DFT results

Bi substituting for Ti (7-fold site) in Ti5Se4 (I4/m) (20% Bi) was studied in BEEF-vdW, where its density of states within about 0.4 eV of the Fermi level equals 0.786 states/eV per atom.

Within optB88-vdW, PbSi₃ (P4̄m2) is found to have a density of states within about 0.4 eV of the Fermi level of 0.060 states/eV per atom.

Cd4ZrSc3Bi4 (I-42m) was studied in r²SCAN, where its density of states within about 0.4 eV of the Fermi level equals 0.512 states/eV per atom and its energy of mixing from CdScBi and CdZrBi in the P4/nmm structure equals 16.98 meV/atom.

SnSi₆C (P3m1) was studied in LDA (remark: doubtful: the k-mesh, or the interpolation on it, may be too coarse), where its density of states within about 0.4 eV of the Fermi level equals 0.153 states/eV per atom.

MgPd₃P (P1̄) was studied in GGA-PBEsol, where its density of states within about 0.4 eV of the Fermi level equals 0.413 states/eV per atom.

Neutral v_Nb (site 1 of 5) in Nb₅WCN₅ (Cm) (simulation box of 36 atoms) was studied in MS1, where its density of states within about 0.4 eV of the Fermi level equals 0.239 states/eV per atom.

Pd₅Sn (Cmmm) was studied in r2SCAN+D3(BJ)-ATM, where its density of states within about 0.4 eV of the Fermi level equals 0.666 states/eV per atom.

Within r2SCAN+SOC, a neutral S vacancy (next to 3 Mo and 1 Y) in Chevrel-phase YMo6S8 (R-3) (30-atom cell) is found to have a density of states within about 0.4 eV of the Fermi level of 0.346 states/eV per atom.

Ni₂In₅Au₃Ag₂ (Imm2) was studied in GGA-PBEsol, where its density of states within about 0.4 eV of the Fermi level equals 0.391 states/eV per atom.

Neutral v_Bi (6-fold site) in ikunolite (Bi₄S₃) (simulation box of 28 atoms) was studied in r2SCAN+D3(BJ), where its density of states within about 0.4 eV of the Fermi level equals 0.262 states/eV per atom.

Within HSE, NbCoAl₅ (P4/mmm) is found to have a density of states within about 0.4 eV of the Fermi level of 0.351 states/eV per atom.

P_O in niobium monoxide (NbO) (Pm3̄m) (dopant: P, 16.7%) was studied in r²SCAN, where its density of states within about 0.4 eV of the Fermi level equals 0.341 states/eV per atom.